Simulation summary

crystal & case & theory & remark & result \\
\hline
Si(100)-(2×1), with one F on each dimer atom & etch step (*Si)2(*SiF)SiF + HF(g) → (*Si)(*SiF)SiF2 + *SiH (HF breaking the Si-Si back bond), 1.18 nm² cell & HSE06-D3(BJ)//r2SCAN+rVV10 & not checked against measurements & E$_{ads}$ of the reactant prior to reaction (more negative = stronger binding) -0.32 eV; ΔE from the separated reactants to the product -0.56 eV \\
bilayer-stepped 4H-SiC(0001), otherwise H-saturated & reaction B(CH3)3(g) → B(CH3)2* + CH3* (dissociative adsorption; B(CH3)2 goes to the C atom and CH3 to the Si atom) at an atom of a step's edge and a top atom bonded to it (bare C and bare Si), 2.62 nm² cell & ωB97M-V//r2SCAN+rVV10 & not checked against measurements & adsorption energy before reaction, E(adsorbed) − E(separated) -0.61 eV; ΔE$_{rxn}$ from the separated reactants to the product -2.69 eV \\
bare amorphous Al2O3 & ligand transfer O* + SF4 → O-SF3* + F*, which hands F to a top Al atom (originally bonded to 3 O), 1.11 nm² cell & RPBE//r2SCAN+rVV10 & not checked against measurements; a ligand has nearly transferred in the adsorbed state; one patch of a glass that a learned potential made & E$_{ads}$ of the reactant prior to reaction (more negative = stronger binding) -0.21 eV \\
hydroxylated wz-ZnO(0001) with 5.6 bridging OH per nm² & reaction O-H* + ZnEt2 → O-ZnEt* + C2H6 (first ligand exchange), 1.08 nm² cell & rev-vdW-DF2//r2SCAN+rVV10 & not checked against measurements; the polar slab has an unscreened field & adsorption energy before reaction, E(adsorbed) − E(separated) -0.96 eV; reaction energy from separated reactants to separated products, best site found -1.33 eV; E(adsorbed products) − E(separated reactants), before desorption -1.63 eV \\
amorphous SiO2 with 4.1 OH per nm² & reaction O-H* + SiMe3(NHSiMe3) → O-SiMe2(NHSiMe3)* + CH4 (first ligand exchange), 1.45 nm² cell & HSE06-D3(BJ)//r2SCAN+rVV10 with a CCSD(T) cluster correction & not checked against measurements; one patch of a glass that a learned potential made & E(pre-reaction complex) − E(surface) − E(gas-phase reactant) -1.22 eV; reaction energy from separated reactants to separated products -1.99 eV; energy of reaction with all products still adsorbed, relative to the isolated reactants -2.25 eV; energy cost of releasing the product molecule from the surface into the gas phase 0.26 eV \\
H/AlN(000$\bar{1}$) & reaction SiH4(g) + H* → SiH3* + H2(g) (exchange with a surface group; the molecule's H atom bonds to the surface group's H atom, and the rest of the molecule stays on the surface) at a surface N atom, H on three top atoms in four, 1.00 nm² cell & RPBE//r2SCAN+rVV10 & not checked against measurements & adsorption energy before reaction, E(adsorbed) − E(separated) 0.09 eV; reaction energy from separated reactants to separated products 0.19 eV; E(adsorbed products) − E(separated reactants), before desorption 0.21 eV; E$_{des}$ (product) -0.01 eV \\
bare (010) surface of α-MoO$_{3}$ & ligand transfer O* + SiF4 → O-SiF3* + F*, which hands F to a top Mo atom (originally bonded to 6 O), 1.29 nm² cell & ωB97M-V//r2SCAN+rVV10 & not checked against measurements; the slab may be too thin & E$_{ads}$ of the reactant prior to reaction (more negative = stronger binding) -0.29 eV; ΔE from the separated reactants to the product 0.71 eV \\
(2×1) structure of the clean Si$_{0.25}$Ge$_{0.75}$(001) surface & reaction Si2H6(g) → Si2H5* + H* (dissociative adsorption) at the two atoms of one dimer (bare Si and bare Si), 2.51 nm² cell & RPBE//r2SCAN+rVV10 & not checked against measurements; one random arrangement of the alloy & adsorption energy before reaction, E(adsorbed) − E(separated) 0.13 eV; ΔE$_{rxn}$ from the separated reactants to the product -1.52 eV \\
clean ($\bar{1}$11)-oriented slab of monoclinic HfO$_{2}$ & ligand transfer O* + Hhfac → O-H* + hfac*, which hands hfac to a top Hf atom (originally bonded to 6 O), 1.31 nm² cell & r2SCAN+rVV10 & not checked against measurements & E$_{ads}$ of the reactant prior to reaction (more negative = stronger binding) -1.38 eV; ΔE from the separated reactants to the product -2.60 eV; reaction energy (from the separated reactants to the product, in the surface's lowest form found) -3.23 eV \\
La$_{2}$O$_{3}$ (0001) (hexagonal, hydroxylated, 10.0 OH/nm²) & reaction OH* + EtSH → SEt* + H2O (surface group's replacement), 1.20 nm² cell & r2SCAN+rVV10 & not checked against measurements & adsorption energy before reaction, E(adsorbed) − E(separated) -0.56 eV \\
clean (111) surface of germanium in its 2×2 adatom reconstruction & reaction SiH4(g) → SiH3* + H* (dissociative adsorption; SiH3 goes to the Ge rest atom and H to the Ge adatom) at an adatom and the nearest rest atom (bare Ge and bare Ge), 1.66 nm² cell & r2SCAN+rVV10 & not checked against measurements & adsorption energy before reaction, E(adsorbed) − E(separated) -0.25 eV; ΔE$_{rxn}$ from the separated reactants to the product -0.90 eV \\
unpassivated MgO(100) surface & etch step CH3Cl(g) → CH3 (on 1 O) + Cl (on 1 Mg) (CH3Cl breaking its C-Cl bond), 1.41 nm² cell & r2SCAN+rVV10 & not checked against measurements & E$_{ads}$ = E(surface + reactant) − E(surface) − E(reactant) -0.40 eV; reaction energy ΔE$_{r}$ (product relative to isolated reactants) -0.38 eV \\